According to PBEsol, randomly distributed Al_Nb substitutional defects in niobium trialuminide [I4/mmm, tetragonal] (D0₂₂ structure, 6.2 defects per 100 lattice sites, i.e. 25% of the Nb sublattice) has a typical distance from Nb to the nearest Nb of 3.81 Å, a typical distance from Nb to the nearest Al of 2.72 Å and a typical distance from Al to the nearest Al of 2.72 Å. According to PBEsol, Nb lattice sites left vacant at random in niobium disilicide [P6222, hexagonal] (concentration 37% on the niobium sublattice, 12.2 per 100 sites overall) has a typical distance from Nb to the nearest Nb of 3.14 Å, a typical distance from Nb to the nearest Si of 2.58 Å and a typical distance from Si to the nearest Si of 2.50 Å.